{"formula": "Mg₃CdTe₂S₂", "sg": "#35", "xc": "WC", "remark": "doubtful: it includes the strain energy of another functional's geometry", "energy of mixing from Mg3CdTe4 and Mg3CdS4 in the P-43m structure [meV/atom]": 42.16}